{"compound": "HCOOH(a) → HCO(a) + OH(a) on fluorine-precovered molybdenum (110) at 7.1 F nm⁻²", "system": "1.12 nm² of surface per periodic cell", "method": "harmonic transition-state theory on r2SCAN+rVV10//rev-vdW-DF2", "remark": "the same calculation in rev-vdW-DF2 missed its lab check on clean surfaces' barriers; the layer rearranges into a higher form than its reference, and a lower one may exist; the barrier may be too high, as the path starts above the reactants' lowest state", "log₁₀ of the forward rate constant kf (s⁻¹) at 200 °C": 7.2, "log₁₀ of the forward rate constant kf (s⁻¹) at 300 °C": 8.3, "log₁₀ of the forward rate constant kf (s⁻¹) at 400 °C": 9.1, "log10(k_rev/s⁻¹) at 300 °C, per site at unit coverages": -3.0}
{"compound": "W (110), bare", "system": "reaction Hf(NEtMe)4 → C12H31HfN4* + H* (by C-H scission; Hf(NEtMe)4 = tetrakis(ethylmethylamido)hafnium) at a full inhibitor layer of butanal (bound by butanal → C4H7O* + ½ H2; 4.0 per nm²), less one molecule per cell,, cell footprint 1.48 nm²", "method": "r2SCAN+rVV10", "dTS(C–H), reacting atoms [Å]": 1.71, "dTS(H–W), reacting atoms [Å]": 2.00, "dTS(C–W), reacting atoms [Å]": 3.23}
{"compound": "amorphous Al2O3 film surface with an areal OH density of 7.2/nm²", "system": "C6H6 adsorbed, cell footprint 1.11 nm²", "method": "transition-state theory on r2SCAN+rVV10", "remark": "not checked against measurements; includes a surface proton's move; one patch of a glass that a learned potential made; the slab has a lower form", "Arrhenius E_des for intact molecular desorption at 250 °C [eV]": 0.56, "log10 of the pre-exponential factor for molecular desorption in s⁻¹ at 250 °C": 15.2, "150 °C rate constant for desorption as the intact molecule, as log10(k/s⁻¹)": 8.5, "250 °C rate constant for desorption as the intact molecule, as log10(k/s⁻¹)": 9.8, "350 °C rate constant for desorption as the intact molecule, as log10(k/s⁻¹)": 10.6, "450 °C rate constant for desorption as the intact molecule, as log10(k/s⁻¹)": 11.2}
{"compound": "cobalt", "space_group": "Fm-3m", "system": "(111) cleavage, cut across the 2.00 Å interlayer gap", "method": "DFT (PBEsol)", "largest local moment μ_max for a cleavage gap opened by 0.15 Å without relaxation [μ_B]": 1.70, "largest local moment μ_max for a cleavage gap opened by 0.3 Å without relaxation [μ_B]": 1.72, "largest local moment μ_max for a cleavage gap opened by 0.45 Å without relaxation [μ_B]": 1.75, "largest local moment μ_max for a cleavage gap opened by 0.55 Å without relaxation [μ_B]": 1.76, "largest local moment μ_max for a cleavage gap opened by 0.6 Å without relaxation [μ_B]": 1.76, "largest local moment μ_max for a cleavage gap opened by 0.8 Å without relaxation [μ_B]": 1.77}